DFT results

When Sr3CaPb2Ti2O12 (P-4) is calculated with MACE-MPA-0 (machine-learned potential), the highest Γ-point phonon frequency of the simulation cell is 711.6 1/cm.

When PbSnSeS (C2) is calculated with LDA, the highest Γ-point phonon frequency of the simulation cell is 198.5 1/cm.

When BaSrZrSnO6 (Pmmm) is calculated with MACE-MPA-0+D3(BJ) (machine-learned potential), the highest Γ-point phonon frequency of the simulation cell is 741.4 1/cm.

We ran GGA-PBE on hafnium titanate (P4/nbm) and found that its highest Γ-point phonon frequency of the simulation cell is 731.7 1/cm.

When magnesium germanium arsenide (I-42d) is calculated with GGA-PBE, the highest Γ-point phonon frequency of the simulation cell is 280.8 1/cm.

We ran PBE+D3(BJ) on NaLiCl2 (P4/mmm) and found that its highest Γ-point phonon frequency of the simulation cell is 260.2 1/cm.

When a freestanding sheet of aluminum nitride is calculated with PET-MAD-S 1.6 (machine-learned potential), the highest Γ-point phonon frequency of the simulation cell is 945.5 1/cm.

We ran LDA on Y4P2Se3 (P-6m2) and found that its highest Γ-point phonon frequency of the simulation cell is 263.9 1/cm.

We ran WC on SiC7 (P-43m) and found that its highest Γ-point phonon frequency of the simulation cell is 1214 1/cm and its ΔE_mix vs. Fd-3m Si and Fd-3m C is 401.6 meV/atom.

We ran GGA-PBEsol on KLiHfN2 (P-4m2) and found that its highest Γ-point phonon frequency of the simulation cell is 760.2 1/cm.

We ran GGA-PBE on Al2TaNbO8 (Cm) and found that its highest Γ-point phonon frequency of the simulation cell is 950.8 1/cm.

We ran WC on Be3LaYAs4 (P-6m2) (remark: doubtful) and found that its highest Γ-point phonon frequency of the simulation cell is 733.8 1/cm.

When Al3InGa2P3As3 (Cm) is calculated with GGA-PBEsol, the highest Γ-point phonon frequency of the simulation cell is 417.1 1/cm, the energy of mixing ΔE_mix (reference states: AlGaPAs and AlInPAs, both in space group R3m) is -3.010 meV/atom and the hole effective mass mh* harmonically averaged over directions is 0.217 m_0.

When CuPt-ordered GaAlAs2 is calculated with GGA-PBE, the highest Γ-point phonon frequency of the simulation cell is 366.2 1/cm.

We ran r²SCAN on Sc4As3P (Pm-3m) and found that its highest Γ-point phonon frequency of the simulation cell is 263.4 1/cm and its energy of mixing ΔE_mix (reference states: ScAs and ScP, both in space group Fm-3m) is 8.027 meV/atom.

We ran LDA on a freestanding sheet of Ga2SeS and found that its highest Γ-point phonon frequency of the simulation cell is 346.5 1/cm.

We ran MACE-MPA-0+D3(BJ) (machine-learned potential) on HfSnO4 (I41/a) and found that its highest Γ-point phonon frequency of the simulation cell is 713.9 1/cm.

We ran GGA-PBEsol on PbB2C2 (I4/mcm) and found that its highest Γ-point phonon frequency of the simulation cell is 1295 1/cm.

When LaSnPb2 (P4/mmm) is calculated with rSCAN, the highest Γ-point phonon frequency of the simulation cell is 122.8 1/cm.

When Rb2Cu2Ti2PN3 (Fmm2) is calculated with MACE-MPA-0 (machine-learned potential), the highest Γ-point phonon frequency of the simulation cell is 628.2 1/cm.

We ran GGA-PBE on Ti2As2O (Cmcm) and found that its highest Γ-point phonon frequency of the simulation cell is 652.3 1/cm.

When Sr4HfTiZr2O12 (P4/m) is calculated with r²SCAN, the highest Γ-point phonon frequency of the simulation cell is 835.0 1/cm.

When HfTiV2O8 (C222) is calculated with MACE-MPA-0 (machine-learned potential), the highest Γ-point phonon frequency of the simulation cell is 761.7 1/cm.

We ran LDA on Sc3AlN4 (Pm-3m) and found that its highest Γ-point phonon frequency of the simulation cell is 578.1 1/cm and its energy of mixing ΔE_mix (reference states: ScN and AlN, both in space group Fm-3m) is 123.3 meV/atom.